{"formula": "RbKRhF6", "sg": "P3m1, trigonal", "xc": "DFT-r2SCAN", "hole mass (in the ab plane) [m_e]": 10}